DFT results

* ZrIr7 in Fm-3m, neutral Ir vacancy (next to 12 Ir), 32-atom cell: r2SCAN+SOC density of states within about 0.4 eV of the Fermi energy 0.720 states/eV per atom
* Ga3Al2NP4(010) surface in No. 8, slab thickness = 5.6 Å: PBEsol+D3(BJ) calculated lowest direct band-gap energy E_dir 0.780 eV
* CsHgTlCl6 in No. 149, Cd at the Tl position, 1 of 6 replaced: r2SCAN+rVV10 calculated widest band gap in the vicinity of the Fermi level 2.360 eV, calculated energy separation between the highest filled and lowest empty states 0.000 eV
* BaIrGaO6 in P312: DFT-PBEsol incompressibility 88 GPa
* Zr3Co2In3 in P31m, neutral Co vacancy, 24-atom cell: DFT-PBEsol density of states within about 0.4 eV of the Fermi energy 0.641 states/eV per atom
* ScOsGe(10-10) surface in No. 189, slab thickness = 18.0 Å: DFT-r2SCAN surface energy 2.25 J/m^2
* hafnium disulfide in No. 227, neutral Hf-site vacancy, supercell size: 24 atoms, chemical potential limit: S-rich: SevenNet-l3i5 (machine-learned potential) (remark: doubtful: the cell, or its vacuum, may be too small for this result) defect formation enthalpy ΔH_f 2.64 eV
* ordered Hf0.5Zr0.5Se2 in No. 10: rev-vdW-DF2 V/N 25.8 Å3/atom
* MgCdHg2Se4 in No. 121, Zn at the Cd position, 1 of 4 replaced: DD-PBE0+SOC calculated widest band gap in the vicinity of the Fermi level 0.876 eV, calculated energy separation between the highest filled and lowest empty states 0.876 eV
* MoNi4 in I4/m, (100) surface, 5.7 Å film: DFT-r2SCAN density of states within about 0.2 eV of the Fermi energy 1.267 states/eV per atom
* NbTi3O8 in No. 25, N at the O position (site 2 of 6), 1 of 16 replaced: DFT-HSE06 density of states within about 0.4 eV of the Fermi energy 0.114 states/eV per atom
* La3Co(001) surface in No. 62, slab thickness = 6.5 Å: DFT-r2SCAN surface energy 0.81 J/m^2